Simulation summary

Formula; Symmetry; Functional; Density of states at the Fermi level [per eV per atom]
LaAu2Ge2; P4/nmm; DFT (r2SCAN); 0.30
Tl2Cr3S6; C2/m, No. 12; DFT (r2SCAN); 0.15
V12NiPt3; Pmmm, No. 47; DFT (r2SCAN); 1.06
Ta4Nb2Au3C3; C2/c, No. 15; DFT (r2SCAN); 0.49